Calculated properties

When the orthorhombic HgCd₄S₄Se(010) surface (Imm2, No. 44) (film 6.3 angstroms in thickness) is calculated with HSE, the mean nearest-neighbor separation is 2.505 angstrom, the slab thickness between the outermost nuclei is 4.653 angstrom and the shortest nearest-neighbor distance is 2.464 angstrom.

We ran r²SCAN on the (010) surface plane of monoclinic strontium platinum indium antimonide (SrPt₂InSb) (P2₁/m, No. 11) (film 9.0 angstroms in thickness) and found that its mean nearest-neighbor separation is 2.743 angstrom, its slab thickness between the outermost nuclei is 7.835 angstrom and its shortest nearest-neighbor distance is 2.642 angstrom.

When the orthorhombic HgCd₂S₂Se(100) surface (Cmc2₁, No. 36) (film 12.6 angstroms in thickness) is calculated with HSE, the mean nearest-neighbor separation is 2.518 angstrom, the slab thickness between the outermost nuclei is 10.91 angstrom and the shortest nearest-neighbor distance is 2.454 angstrom.

When the (11-20) surface of Mg2Zn3STe4 (R3m) (6.4 Å film) is calculated with r²SCAN, the mean nearest-neighbor separation is 2.539 angstrom, the slab thickness between the outermost nuclei is 4.954 angstrom and the shortest nearest-neighbor distance is 2.361 angstrom.

We ran r²SCAN on the (110) surface of FrK2As (Fm-3m) (8.8 Å film) and found that its mean nearest-neighbor separation is 3.468 angstrom, its slab thickness between the outermost nuclei is 6.588 angstrom and its shortest nearest-neighbor distance is 3.373 angstrom.

When the (010) surface of Pb5CdS6 (C2/m) (12.3 Å film) is calculated with HSE, the mean nearest-neighbor separation is 2.687 angstrom, the slab thickness between the outermost nuclei is 10.65 angstrom and the shortest nearest-neighbor distance is 2.499 angstrom.

When a (0001) slab of Pt-In compound Pt₂In₃ (ca. 11 Å thick, outermost indium exchanged for zinc) is calculated with GGA-PBEsol, the mean nearest-neighbor separation is 2.652 angstrom, the thickness d from the bottommost to the topmost atom is 8.785 angstrom and the d_NN between a substituted site and the rest of the film is 2.588 angstrom.

We ran r²SCAN on the (110) surface of OsRuP4 (P2/m) (7.5 Å film) and found that its mean nearest-neighbor separation is 2.252 angstrom, its slab thickness between the outermost nuclei is 5.703 angstrom and its shortest nearest-neighbor distance is 2.229 angstrom.